DFT results

crystal; symmetry; system; method; remark; result; lab value
MgPd7As2Te2; I4/mmm; Si_As defect, on 1 of 4 sublattice sites; TM; -; density of states within about 0.4 eV of the Fermi level 0.423 states/eV per atom; -
Sr2CaMgCu4P4; C2/m; -; PET-OMAD-S (machine-learned potential); -; volume 18.2 Å³ per atom; -
TaNb2VN4; P3m1; (11-20) facet, 5.8 Å thick layer; PBEsol; -; magnetic moment 0.02 μB per atom; -
As2Te5; C2/m; neutral Te vacancy (2-fold site), 35-atom cell, As-rich; MACE-MPA-0 (machine-learned potential); doubtful: it includes the strain energy of another functional's geometry; formation energy 0.13 eV; -
Ta3Mn3Co3AlGa2; Imm2; -; r2SCAN; doubtful: the gap is so narrow that the bands may be inverted; electron effective mass 1.27 electron masses; -
BeZn4S5; R3m; -; GAM; -; calculated smallest direct gap 3.022 eV; -
Ag2In3Sn2; C2/m; -; PBEsol; -; formation energy 0.03 eV per atom; -
Mg2PtAg3O6; -; (010) film, about 14 Å thick ({11-20} on the underlying hexagonal axes), with Sr for the outermost Mg; HISS; -; density of states within about 0.2 eV of the Fermi level 0.339 states/eV per atom; -
HfZr7Pt2Cu2; Cm; -; GAM; doubtful: it includes the strain energy of another functional's geometry; energy of mixing from Hf4PtCu and Zr4PtCu in the Cmmm structure 2.037 meV/atom; -
6H-ZnS; -; -; HSE06; -; "calculated widest gap near the Fermi level 3.326 eV; calculated gap between filled and empty levels 3.326 eV"; band gap = 3.84 eV (6H)
NbW4; C2/m; -; HSE03; -; calculated band gap 0.00 eV; -
WSSe; Pm; sheet, 1 layer; HISS; -; electron effective mass 0.30 electron masses; -
LaPdCuSn2; P2_1/m; -; r2SCAN; -; calculated band gap 0.00 eV; -
filled skutterudite YRu4P12; -; -; BEEF-vdW; -; density of states within about 0.4 eV of the Fermi level 0.195 states/eV per atom; -
Hf4AuC2P; P-6m2; -; HSE06; -; calculated band gap 0.00 eV; -
MgPt2Ga; P63/mmc; neutral Pt interstitial, 32-atom cell, from the pure elements; PBEsol; -; formation energy -0.93 eV; -